With r2SCAN+rVV10, we obtain for P63/mmc La(0001) covered by Im-3m Nb(110) a work of interfacial separation of 2.68 J/m², a shortest interfacial contact distance of 2.86 Å and a contact potential difference (CPD) of 1.35 eV.

Calculations on the Ti2AlC/InGaP2(001) metal-semiconductor junction with r2SCAN yield an interfacial energy per unit area (γ_int) of -0.33 J/m².

Calculations on C2/m As2Te3(201) covered by Im-3m Nb(110) with r2SCAN+rVV10 with HSE06 band edges (remark: this method failed a lab check: a barrier's change between two metals on one substrate) yield a Schottky barrier to the conduction band of 0.24 eV and a Schottky barrier to the valence band of 0.42 eV.

Calculations on a Pnma YF3(010)/I4/mmm Ca4Sb2O(001) junction with r2SCAN+rVV10 with HSE06 band edges yield a VBO (YF3 relative to Ca4Sb2O) of -6.74 eV and a CBO (YF3 relative to Ca4Sb2O) of 2.21 eV.

Calculations on a Sn gate electrode on amorphous ZrO2 with r2SCAN with HSE06 band edges (remark: a learned potential made the glass; doubtful) yield a Schottky barrier to the valence band of 3.784 eV.

With r2SCAN+rVV10, we obtain for I4/mcm TiSb2(110) on R-3c InF3(11-20) (remark: this method failed a lab check: work of separation) a work of interfacial separation of 2.00 J/m².

Calculations on Pmn21 AgCd2GaS4(100) covered by Fm-3m TaC(100) with r2SCAN+rVV10 yield a shortest interfacial contact distance of 2.15 Å and an interface dipole Δ of -1.35 eV.

Calculations on SnSe2/Bi2Te3 bilayer with r2SCAN+rVV10 with HSE06 band edges (remark: this method failed a lab check: barrier for holes) yield a VBO (Bi2Te3 relative to SnSe2) of 0.772 eV.